Calculated properties

When intermetallic WMnNi2(100) in I4/mmm (t_film = 5.3 Å) is calculated with GGA-PBEsol, the density of states N(E) averaged over approximately EF ± 0.2 eV is 0.913 states/eV per atom, the spin polarisation near the Fermi level is -14.79 % and the maximum site-projected spin moment is 3.681 μB. When intermetallic Pt4NiAg in P4/mmm is calculated with PBEsol+SOC, the density of states N(E) averaged over approximately EF ± 0.2 eV is 1.168 states/eV per atom, the maximum site-projected spin moment is 0.563 μB and the largest single-atom μ_orb (magnitude) is 0.045 μB. We ran TASK on intermetallic ZrAu2Ga(110) in Fm-3m (t_film = 9.3 Å) and found that its density of states N(E) averaged over approximately EF ± 0.2 eV is 0.616 states/eV per atom. We ran GGA-PBEsol on the (10-11) surface of zirconium titanium antimonide (ZrTi6Sb6) in P6/mmm (t_film = 4.3 Å) and found that its density of states N(E) averaged over approximately EF ± 0.2 eV is 0.960 states/eV per atom. We ran LDA on intermetallic NpPt(010) in Cmcm (t_film = 10.3 Å) and found that its density of states N(E) averaged over approximately EF ± 0.2 eV is 4.037 states/eV per atom, its spin polarisation near the Fermi level is 83.69 % and its maximum site-projected spin moment is 3.565 μB. When the (010) surface of tin germanide (SnGe3) in Pmm2 (H-terminated 13.7 Å slab) is calculated with LDA, the density of states N(E) averaged over approximately EF ± 0.2 eV is 0.028 states/eV per atom. We ran GGA-PBEsol on a (010) film of NbW2Mo (about 9 Å thick (on the ordered crystal's own axes), with V for the outermost Mo) and found that its density of states N(E) averaged over approximately EF ± 0.2 eV is 0.818 states/eV per atom. We ran HSE12s on intermetallic Nb3Rh7(100) in C2/m (t_film = 20.6 Å) and found that its density of states N(E) averaged over approximately EF ± 0.2 eV is 0.518 states/eV per atom. We ran HISS on the (001) surface of hafnium cobalt germanide (Hf3CoGe2) in Pnma (t_film = 15.4 Å) and found that its density of states N(E) averaged over approximately EF ± 0.2 eV is 0.433 states/eV per atom. We ran HSE on the (001) surface of zirconium titanium germanide (ZrTiGe) in I4/mmm (t_film = 14.8 Å) and found that its density of states N(E) averaged over approximately EF ± 0.2 eV is 0.719 states/eV per atom. When intermetallic MgLa2 in Cmcm is calculated with SCAN+rVV10, the density of states N(E) averaged over approximately EF ± 0.2 eV is 1.153 states/eV per atom. When intermetallic SrAuIn(100) in Pnma (t_film = 3.8 Å) is calculated with HSE, the density of states N(E) averaged over approximately EF ± 0.2 eV is 0.692 states/eV per atom. When intermetallic Ru2CuAl3(110) in P4/mmm (t_film = 8.6 Å) is calculated with HSE, the density of states N(E) averaged over approximately EF ± 0.2 eV is 0.323 states/eV per atom. When a (101)-oriented slab of molybdenum silicide (MoSi2) (≈12-Å-thick layer) is calculated with r²SCAN, the density of states N(E) averaged over approximately EF ± 0.2 eV is 0.407 states/eV per atom. When Y5Cu4Al in P4/mmm is calculated with optB88-vdW, the density of states N(E) averaged over approximately EF ± 0.2 eV is 0.610 states/eV per atom. We ran r²SCAN on the (100) surface of Ag5Cu3 in C2/m (13.5 Å film) and found that its density of states N(E) averaged over approximately EF ± 0.2 eV is 0.306 states/eV per atom.